Computed values

Compound & Space group & Functional & Real part of the relative permittivity at 633 nm & Imaginary relative permittivity (2nk) at 633 nm \\
\hline
tetragonal ScPdGa₅ & P4/mmm & r2SCAN & -1.8 & 30 \\